Calculated properties

Cu2HgSiTe2Se2 [C2] / r2SCAN+rVV10 / lattice contribution to the thermal conductivity at room temperature, maximized over direction (Boltzmann equation, r2SCAN functional): 1.74 W/(m·K)
Mg3HgS4 [Pmn21], temperature: 300 / r2SCAN meta-GGA / lattice contribution to the thermal conductivity at room temperature, maximized over direction (Boltzmann equation, r2SCAN functional): 4.21 W/(m·K) / directionally averaged lattice thermal conductivity κl at room temperature for a monoisotopic composition (Peierls–Boltzmann equation, r2SCAN): 4.01 W/(m·K) / four-phonon contribution to the total scattering rate of heat-carrying phonons at room temperature (BTE, r2SCAN): 20.5 % / Λ50 at room temperature (phonon BTE, r2SCAN): 24.9 nm / r2SCAN-BTE κl ∥ a at room temperature: 4.19 W/(m·K) / BTE-calculated b-direction phonon thermal conductivity κph at room temperature in r2SCAN: 3.37 W/(m·K)
Ag2BeSnSe4 [I-42m] / r2SCAN+rVV10 / lattice contribution to the thermal conductivity at room temperature, maximized over direction (Boltzmann equation, r2SCAN functional): 1.07 W/(m·K)
BeZnSi2As4 [I-4] / r2SCAN meta-GGA / lattice contribution to the thermal conductivity at room temperature, maximized over direction (Boltzmann equation, r2SCAN functional): 40.61 W/(m·K)